Relaxed structures from a DFT study of these cases:
- the reaction La(CH3COO)* + Cl* + CH3COOH(g) → La(CH3COO)2* + HCl(g) at a top La atom (originally bonded to 8 Cl) on LaCl3(10-10)
- the reaction La(CH3COO)2* + Cl* → La vacancy + LaCl(CH3COO)2(g) at a top La atom (originally bonded to 8 Cl) on LaCl3(10-10)
- the reaction La* + 3 Cl* → La vacancy + LaCl3(g) at a top La atom (originally bonded to 8 Cl) on LaCl3(10-10)
- the reaction La* + 3 Cl* + 2 CH3COOH(g) → La vacancy + LaCl(CH3COO)2(g) + 2 HCl(g) at a top La atom (originally bonded to 8 Cl) on LaCl3(10-10)
- the etch reaction LaCl3(s) + 2 CH3COOH(g) → LaCl(CH3COO)2(g) + 2 HCl(g) of bulk LaCl3 (P63/m)
- a top La atom (originally bonded to 8 Cl) carrying 1 CH3COO (the surface has 1 Cl fewer) on LaCl3(10-10)
- a top La atom (originally bonded to 8 Cl) carrying 2 CH3COO (the surface has 2 Cl fewer) on LaCl3(10-10)

They can include metastable forms and reference structures, such as a clean host or a free molecule. Learned potentials proposed many of the starting structures, and made any amorphous part.

A slab (4 C, 70 Cl, 6 H, 24 La and 4 O atoms), relaxed in r2SCAN+rVV10 with the first 24 atoms held:
108
Lattice="14.9225 0 0 7.4612 13.1115 0 0 0 32.5" pbc="T T F"
Cl 4.605 1.092 6.001
Cl 12.065 1.092 6
Cl 4.604 5.463 6
Cl 12.065 5.463 6
Cl 12.065 9.834 6
Cl 19.526 9.833 6.001
Cl 1.692 1.092 7.381
Cl 9.152 1.092 7.381
Cl 9.153 5.463 7.381
Cl 16.614 5.463 7.381
Cl 9.153 9.833 7.381
Cl 16.614 9.833 7.381
La 3.735 3.277 7.649
La 11.196 3.277 7.649
La 11.196 7.648 7.649
La 18.657 7.647 7.649
La 11.196 12.018 7.649
La 18.657 12.018 7.649
Cl 6.613 3.278 7.957
Cl 14.074 3.277 7.956
Cl 6.613 7.648 7.957
Cl 14.074 7.648 7.956
Cl 14.074 12.018 7.957
Cl 21.535 12.018 7.956
Cl 4.501 1.092 9.486
Cl 11.956 1.093 9.482
Cl 4.498 5.459 9.486
Cl 11.956 5.466 9.483
Cl 11.961 9.835 9.485
Cl 19.418 9.83 9.482
La 7.433 1.09 9.772
La 14.885 1.093 9.767
La 7.428 5.463 9.768
La 14.887 5.464 9.766
La 7.426 9.833 9.769
La 14.892 9.834 9.773
Cl 1.933 3.276 9.969
Cl 9.398 3.277 9.975
Cl 9.395 7.65 9.971
Cl 16.858 7.649 9.972
Cl 9.393 12.019 9.969
Cl 16.861 12.017 9.971
Cl 6.298 3.268 11.388
Cl 13.735 3.287 11.373
Cl 6.283 7.644 11.383
Cl 13.748 7.653 11.385
Cl 13.757 12.019 11.387
Cl 21.191 12.016 11.375
Cl 1.146 1.088 12.464
Cl 8.65 1.074 12.493
Cl 8.622 5.477 12.471
Cl 16.081 5.454 12.462
Cl 8.611 9.846 12.47
Cl 16.104 9.836 12.488
Cl 12.963 1.108 13.833
Cl 5.53 1.087 13.884
Cl 5.536 5.44 13.883
Cl 12.986 5.476 13.899
Cl 12.981 9.846 13.875
Cl 20.424 9.811 13.86
La 7.506 3.276 14.085
La 14.927 3.282 14.072
La 7.491 7.649 14.085
La 14.935 7.641 14.092
La 7.432 12.022 14.089
La 14.947 12.01 14.101
Cl 2.943 3.252 14.341
Cl 10.412 3.357 14.318
Cl 17.87 7.577 14.346
Cl 10.39 12.039 14.345
Cl 10.394 7.676 14.365
Cl 17.831 12.004 14.534
Cl 0.801 1.087 15.89
Cl 8.295 1.113 15.937
Cl 8.307 5.44 15.949
Cl 15.751 5.44 15.892
Cl 15.757 9.797 15.923
Cl 8.25 9.876 15.883
La 3.693 1.081 16.175
La 11.189 1.223 16.154
La 3.709 5.402 16.183
La 18.66 9.698 16.204
La 11.151 9.867 16.176
La 11.18 5.518 16.278
Cl 5.75 3.254 16.482
Cl 13.232 3.296 16.516
Cl 5.781 7.587 16.481
Cl 13.204 7.684 16.486
Cl 13.22 12.028 16.49
Cl 20.573 12.026 16.496
O 10.394 3.176 17.422
Cl 10.234 7.841 17.833
Cl 2.825 3.234 17.851
Cl 17.776 7.486 17.872
Cl 10.291 12.054 17.853
O 17.974 11.002 17.999
O 10.603 0.103 18.151
C 10.564 3.743 18.565
O 11.07 4.889 18.62
C 17.836 12.076 18.648
H 10.544 2.027 19.809
H 9.04 2.921 19.766
C 10.126 3.033 19.802
H 16.26 12.186 20.034
C 17.336 11.994 20.057
H 17.499 11.003 20.471
H 10.415 3.59 20.688
H 17.797 12.761 20.676

A slab (4 C, 70 Cl, 6 H, 24 La and 4 O atoms), relaxed in r2SCAN+rVV10 with the first 24 atoms held:
108
Lattice="14.9225 0 0 7.4612 13.1115 0 0 0 32.5" pbc="T T F"
Cl 4.605 1.092 6.001
Cl 12.065 1.092 6
Cl 4.604 5.463 6
Cl 12.065 5.463 6
Cl 12.065 9.834 6
Cl 19.526 9.833 6.001
Cl 1.692 1.092 7.381
Cl 9.152 1.092 7.381
Cl 9.153 5.463 7.381
Cl 16.614 5.463 7.381
Cl 9.153 9.833 7.381
Cl 16.614 9.833 7.381
La 3.735 3.277 7.649
La 11.196 3.277 7.649
La 11.196 7.648 7.649
La 18.657 7.647 7.649
La 11.196 12.018 7.649
La 18.657 12.018 7.649
Cl 6.613 3.278 7.957
Cl 14.074 3.277 7.956
Cl 6.613 7.648 7.957
Cl 14.074 7.648 7.956
Cl 14.074 12.018 7.957
Cl 21.535 12.018 7.956
Cl 4.501 1.092 9.485
Cl 11.956 1.093 9.482
Cl 4.498 5.46 9.486
Cl 11.957 5.466 9.482
Cl 11.961 9.835 9.485
Cl 19.418 9.83 9.481
La 7.434 1.09 9.772
La 14.886 1.093 9.768
La 7.427 5.463 9.769
La 14.887 5.464 9.767
La 7.426 9.833 9.769
La 14.892 9.833 9.774
Cl 1.933 3.276 9.969
Cl 9.398 3.277 9.975
Cl 16.858 7.649 9.972
Cl 9.395 7.651 9.97
Cl 9.393 12.019 9.969
Cl 16.861 12.017 9.971
Cl 6.298 3.268 11.386
Cl 13.735 3.287 11.373
Cl 6.282 7.645 11.383
Cl 13.748 7.654 11.385
Cl 13.755 12.019 11.388
Cl 21.191 12.016 11.375
Cl 1.148 1.089 12.464
Cl 8.648 1.073 12.489
Cl 8.622 5.479 12.47
Cl 16.081 5.455 12.463
Cl 8.611 9.847 12.47
Cl 16.103 9.836 12.488
Cl 12.965 1.108 13.829
Cl 5.529 1.089 13.884
Cl 5.536 5.44 13.883
Cl 12.987 5.477 13.898
Cl 12.982 9.845 13.876
Cl 20.424 9.812 13.861
La 7.505 3.276 14.085
La 14.928 3.284 14.073
La 7.491 7.65 14.085
La 14.936 7.643 14.093
La 7.434 12.023 14.089
La 14.944 12.011 14.1
Cl 2.944 3.252 14.344
Cl 10.414 3.357 14.308
Cl 17.871 7.578 14.348
Cl 10.391 12.038 14.346
Cl 10.395 7.677 14.366
Cl 17.83 12.004 14.531
Cl 0.803 1.087 15.889
Cl 8.292 1.113 15.931
Cl 8.308 5.441 15.947
Cl 15.75 5.44 15.893
Cl 15.759 9.798 15.924
Cl 8.25 9.877 15.884
La 11.187 1.223 16.145
La 3.693 1.082 16.178
La 3.71 5.404 16.184
La 18.661 9.701 16.206
La 11.151 9.866 16.178
La 11.182 5.515 16.275
Cl 5.752 3.256 16.485
Cl 13.23 3.295 16.515
Cl 5.78 7.587 16.482
Cl 13.205 7.685 16.487
Cl 13.223 12.029 16.491
Cl 20.573 12.03 16.492
O 10.375 3.183 17.395
Cl 10.235 7.84 17.833
Cl 2.825 3.233 17.852
Cl 17.776 7.489 17.873
Cl 10.291 12.054 17.853
O 17.985 11.005 18.007
O 10.603 0.108 18.145
C 10.501 3.753 18.542
O 11.039 4.883 18.617
C 17.865 12.081 18.656
H 10.184 2.013 19.721
H 8.865 3.172 19.722
C 9.954 3.077 19.754
C 17.433 12.009 20.089
H 16.394 12.345 20.14
H 17.496 10.993 20.467
H 10.328 3.546 20.659
H 18.028 12.69 20.697

A slab (4 C, 70 Cl, 6 H, 24 La and 4 O atoms), relaxed in r2SCAN+rVV10 with the first 24 atoms held:
108
Lattice="14.9225 0 0 7.4612 13.1115 0 0 0 32.5" pbc="T T F"
Cl 4.605 1.092 6.001
Cl 12.065 1.092 6
Cl 4.604 5.463 6
Cl 12.065 5.463 6
Cl 12.065 9.834 6
Cl 19.526 9.833 6.001
Cl 1.692 1.092 7.381
Cl 9.152 1.092 7.381
Cl 9.153 5.463 7.381
Cl 16.614 5.463 7.381
Cl 9.153 9.833 7.381
Cl 16.614 9.833 7.381
La 3.735 3.277 7.649
La 11.196 3.277 7.649
La 11.196 7.648 7.649
La 18.657 7.647 7.649
La 11.196 12.018 7.649
La 18.657 12.018 7.649
Cl 6.613 3.278 7.957
Cl 14.074 3.277 7.956
Cl 6.613 7.648 7.957
Cl 14.074 7.648 7.956
Cl 14.074 12.018 7.957
Cl 21.535 12.018 7.956
Cl 4.501 1.092 9.485
Cl 11.956 1.093 9.482
Cl 4.498 5.46 9.486
Cl 11.957 5.466 9.483
Cl 11.961 9.834 9.485
Cl 19.418 9.83 9.482
La 7.433 1.089 9.772
La 14.886 1.093 9.767
La 7.428 5.464 9.769
La 14.888 5.465 9.767
La 7.426 9.833 9.769
La 14.892 9.834 9.774
Cl 1.933 3.276 9.968
Cl 9.398 3.277 9.975
Cl 16.858 7.649 9.972
Cl 9.395 7.65 9.97
Cl 9.393 12.019 9.969
Cl 16.861 12.016 9.971
Cl 6.298 3.268 11.388
Cl 13.735 3.287 11.373
Cl 6.283 7.644 11.383
Cl 13.749 7.653 11.386
Cl 13.756 12.019 11.387
Cl 21.192 12.016 11.375
Cl 1.148 1.089 12.465
Cl 8.649 1.072 12.49
Cl 8.623 5.478 12.47
Cl 16.082 5.454 12.463
Cl 8.612 9.846 12.469
Cl 16.104 9.836 12.488
Cl 12.966 1.107 13.831
Cl 5.53 1.088 13.884
Cl 5.538 5.44 13.883
Cl 12.988 5.476 13.899
Cl 12.983 9.845 13.876
Cl 20.425 9.812 13.861
La 7.507 3.276 14.085
La 14.928 3.282 14.073
La 7.492 7.649 14.085
La 14.936 7.641 14.094
La 7.434 12.022 14.089
La 14.947 12.01 14.1
Cl 2.944 3.252 14.343
Cl 10.415 3.357 14.309
Cl 17.871 7.577 14.347
Cl 10.392 12.038 14.346
Cl 10.395 7.676 14.366
Cl 17.831 12.003 14.53
Cl 0.803 1.086 15.89
Cl 8.294 1.112 15.931
Cl 8.309 5.44 15.948
Cl 15.751 5.439 15.894
Cl 15.759 9.797 15.924
Cl 8.251 9.876 15.884
La 11.187 1.222 16.146
La 3.695 1.081 16.177
La 3.71 5.402 16.184
La 18.661 9.699 16.205
La 11.152 9.866 16.177
La 11.183 5.515 16.277
Cl 5.753 3.255 16.485
Cl 13.228 3.294 16.517
Cl 5.781 7.588 16.482
Cl 13.206 7.683 16.487
Cl 13.224 12.028 16.492
Cl 20.572 12.029 16.494
O 10.374 3.179 17.399
Cl 10.236 7.841 17.833
Cl 2.827 3.232 17.852
Cl 17.777 7.487 17.873
Cl 10.292 12.053 17.853
O 17.989 11.004 18.006
O 10.607 0.106 18.148
C 10.502 3.75 18.545
O 11.035 4.883 18.617
C 17.879 12.078 18.66
H 10.172 2.006 19.714
H 8.874 3.19 19.746
C 9.961 3.073 19.759
C 17.467 11.999 20.097
H 16.402 12.239 20.15
H 17.616 10.998 20.492
H 10.358 3.528 20.662
H 18.002 12.739 20.689

A slab (4 C, 70 Cl, 6 H, 24 La and 4 O atoms), relaxed in r2SCAN+rVV10 with the first 24 atoms held:
108
Lattice="14.9225 0 0 7.4612 13.1115 0 0 0 32.5" pbc="T T F"
Cl 4.605 1.092 6.001
Cl 12.065 1.092 6
Cl 4.604 5.463 6
Cl 12.065 5.463 6
Cl 12.065 9.834 6
Cl 19.526 9.833 6.001
Cl 1.692 1.092 7.381
Cl 9.152 1.092 7.381
Cl 9.153 5.463 7.381
Cl 16.614 5.463 7.381
Cl 9.153 9.833 7.381
Cl 16.614 9.833 7.381
La 3.735 3.277 7.649
La 11.196 3.277 7.649
La 11.196 7.648 7.649
La 18.657 7.647 7.649
La 11.196 12.018 7.649
La 18.657 12.018 7.649
Cl 6.613 3.278 7.957
Cl 14.074 3.277 7.956
Cl 6.613 7.648 7.957
Cl 14.074 7.648 7.956
Cl 14.074 12.018 7.957
Cl 21.535 12.018 7.956
Cl 4.502 1.091 9.485
Cl 11.955 1.093 9.482
Cl 4.501 5.459 9.487
Cl 11.955 5.468 9.479
Cl 11.958 9.838 9.485
Cl 19.418 9.827 9.482
La 7.438 1.092 9.771
La 14.882 1.091 9.768
La 7.432 5.462 9.775
La 14.888 5.464 9.762
La 7.424 9.834 9.775
La 14.89 9.834 9.765
Cl 1.932 3.272 9.97
Cl 9.403 3.281 9.969
Cl 16.857 7.644 9.968
Cl 9.394 7.653 9.98
Cl 9.389 12.02 9.974
Cl 16.864 12.016 9.97
Cl 6.308 3.266 11.383
Cl 13.731 3.292 11.364
Cl 6.28 7.644 11.397
Cl 13.739 7.651 11.372
Cl 13.769 12.027 11.384
Cl 21.173 12.009 11.379
Cl 1.125 1.091 12.474
Cl 8.674 1.095 12.484
Cl 16.071 5.45 12.463
Cl 8.647 5.459 12.488
Cl 16.092 9.813 12.46
Cl 8.571 9.866 12.49
Cl 12.939 1.123 13.776
Cl 5.54 1.088 13.871
Cl 5.528 5.412 13.856
Cl 12.956 5.489 13.856
Cl 12.976 9.863 13.856
Cl 20.43 9.813 13.959
La 7.513 3.265 14.098
La 14.894 3.29 14.079
La 7.465 7.641 14.1
La 14.935 7.65 14.069
La 14.98 12.009 14.087
La 7.381 12.052 14.107
Cl 2.929 3.25 14.334
Cl 17.86 7.576 14.347
Cl 10.384 7.735 14.345
Cl 10.368 12.06 14.35
Cl 17.894 11.904 14.359
Cl 10.391 3.293 14.544
Cl 0.8 1.107 15.899
Cl 8.328 1.055 15.908
Cl 15.719 5.435 15.887
Cl 8.311 5.478 15.921
Cl 15.726 9.806 15.901
Cl 8.26 9.916 15.906
La 11.258 0.948 16.137
La 3.714 1.098 16.159
La 3.698 5.399 16.164
La 11.198 5.607 16.212
La 11.164 9.904 16.163
O 20.665 12.322 16.196
La 18.631 9.673 16.273
Cl 5.767 3.251 16.481
Cl 13.146 3.275 16.487
Cl 5.743 7.487 16.469
Cl 13.22 7.712 16.471
Cl 13.21 12.038 16.469
C 20.874 11.689 17.314
O 20.552 10.494 17.448
Cl 2.833 3.233 17.847
Cl 17.853 11.94 17.835
Cl 17.72 7.49 17.878
Cl 10.284 7.844 17.85
Cl 10.311 12.079 17.874
O 10.629 2.156 18.036
O 10.588 4.372 18.072
H 7.687 12.254 18.35
H 13.9 0.378 18.38
C 21.529 12.414 18.438
C 10.454 3.25 18.639
H 21.2 12.005 19.39
H 8.94 3.225 20.091
C 10.033 3.222 20.074
H 10.374 2.312 20.559
H 10.377 4.111 20.595

A molecule (4 C, 1 Cl, 6 H, 1 La and 4 O atoms), relaxed in r2SCAN+rVV10:
16
pbc="F F F"
La 1.101 -0.178 -0.796
Cl 3.202 -0.536 -2.314
O -0.987 -1.027 -1.653
C -1.4 0.136 -1.972
C -2.731 0.282 -2.638
O -0.683 1.16 -1.737
H -3.001 1.328 -2.745
H -3.485 -0.258 -2.066
H -2.68 -0.19 -3.621
O 1.176 -1.208 1.384
C 1.41 -0.099 1.969
C 1.609 -0.081 3.45
O 1.481 0.979 1.297
H 0.771 -0.584 3.933
H 2.504 -0.657 3.689
H 1.713 0.935 3.818
